First-principles data

S1 Te1 Zn2 [P3m1], +1.5% [0001] uniaxial strain by PET-OMat-S (machine-learned potential) → average volume per atom 25.0 A^3/atom
Ga2 La1 Sc1 [Cmmm] by r²SCAN → average volume per atom 22.4 A^3/atom